Simulation summary

| Compound | Space group | Case | Method | Remark | Surface energy per unit area [J m-2] |
|---|---|---|---|---|---|
| Zr8Cu | I4/mmm | (001) surface, 8.4 Å film | GGA-PBEsol | - | 1.58 |
| VO | P4/nmm | (001)-oriented surface, 4.5 Å slab | r²SCAN | - | 0.50 |
| IrAsTe | Pca21 | (010) surface, 18.5 Å film | GGA-PBEsol | - | 1.05 |
| NiCu | Pnma | (100)-oriented surface, 7.0 Å slab | MEAM (force field) | - | 1.58 |
| CoAs2O6 | P-31m | (10-11)-oriented surface, 6.1 Å slab | HSE | not the ground state | 0.95 |
| MgCdS2 | Pmmn | (010)-oriented surface, 10.6 Å slab | GGA-PBEsol | - | 0.43 |
| AgSn5 | Cmmm | (010)-oriented surface, 14.7 Å slab | MS-B86bl | doubtful: it includes the strain energy of another functional's geometry | 0.33 |
| ScPd2Ga | Fm-3m | (110)-oriented surface, 6.7 Å slab | GGA-PBEsol | - | 1.35 |
| Mg2NiGa3 | Cmcm | (010)-oriented surface, 8.5 Å slab | PET-OMat-S (machine-learned potential) | - | 0.95 |
| CaSn2Te3 | P-3m1 | (11-20)-oriented surface, 4.5 Å slab | HSE | - | 0.20 |
| Ca2Cu2Sn | C2/c | (010)-oriented surface, 11.2 Å slab | GGA-PBEsol | - | 0.89 |
| Ru2Ir2CuAl3 | R-3m | (10-10)-oriented surface, 6.1 Å slab | r²SCAN | - | 2.75 |